crystal	symmetry	system	functional	remark	result	expt.
ordered Sn0.5Ge0.5O	P4/nmm, No. 129	-	rev-vdW-DF2	-	lowest zone-center optical phonon frequency (negative if imaginary) 31.50 cm⁻¹	-
HfBiCl	-	sheet	DFT-PBE	-	lowest zone-center optical phonon frequency (negative if imaginary) 34.93 cm⁻¹	-
CdCu2O3	P3m1, No. 156	-	SevenNet-l3i5 (machine-learned potential)	-	lowest zone-center optical phonon frequency (negative if imaginary) 32.84 cm⁻¹	-
CuAu-ordered CuInS2	P-4m2	-	DFT-PBEsol	-	lowest zone-center optical phonon frequency (negative if imaginary) 61.90 cm⁻¹	-
ZrGeO4	Pmn21, No. 31	-	rigid-ion Morse (force field)	-	lowest zone-center optical phonon frequency (negative if imaginary) 95.39 cm⁻¹	-
ordered Hf0.2Ti0.8N	R-3m, No. 166	-	SevenNet-l3i5 (machine-learned potential)	-	lowest zone-center optical phonon frequency (negative if imaginary) 96.27 cm⁻¹	-
NaLiSiH6	F-43m, No. 216	ε_[111] = -0.5%, uniaxial	DFT-PBE	doubtful	lowest zone-center optical phonon frequency (negative if imaginary) -71.43 cm⁻¹	-
ordered Hg0.5Zn0.5S	P3m1, No. 156	constrained to the HgZnSe2 lattice	DFT-PBEsol	-	lowest zone-center optical phonon frequency (negative if imaginary) 44.38 cm⁻¹	-
RuCoPdSi6	Imm2, No. 44	-	PET-OMat-S (machine-learned potential)	-	lowest zone-center optical phonon frequency (negative if imaginary) 88.77 cm⁻¹	-
AlSb	-	freestanding sheet	DFT-PBEsol	-	lowest zone-center optical phonon frequency (negative if imaginary) -27.42 cm⁻¹	-
cubic BaZrO3	Pm-3m	-	DFT-PBEsol	-	lowest zone-center optical phonon frequency (negative if imaginary) 96.94 cm⁻¹; mean high-frequency relative permittivity 4.938	electronic permittivity = 4
rutile TiO2	P42/mnm	+0.5% biaxial strain in the (001) plane	DFT (LDA)	-	lowest zone-center optical phonon frequency (negative if imaginary) 92.93 cm⁻¹	-